[HSE] trigonal PdCsO6I (P312, no. 149): atomic volume = 17 A^3/atom
[GGA-PBEsol] tetragonal intermetallic Mn4RhAu3 (I4/mmm, no. 139) (remark: not the ground state): theoretical density = 12.59 g/cm³, average nearest-neighbor distance = 2.718 Å, a = 5.833 Å, length of lattice vector c = 7.085 Å, mean distance between the manganese site and the 12 closest atoms = 2.784 Å
[GGA-PBEsol] NiCN2 (R-3m), -4.5% biaxial strain in the (0001) plane: ω_max(Γ) of the simulation cell = 1966 cm^-1, largest atomic spin magnetic moment = 1.047 μ_B, ΔE vs. the undeformed cell = 23.86 meV/atom, average in-plane stress (σ_xx + σ_yy)/2 (tensile > 0) = -9.569 GPa
[r2SCAN+D3(BJ)] rhombohedral indium nitride (In2N) (R-3m, no. 166): theoretical density = 7.923 g/cm³, average nearest-neighbor distance = 2.374 Å, a = 3.385 Å, length of lattice vector c = 30.87 Å, mean distance between the indium site and the 3 closest atoms = 2.374 Å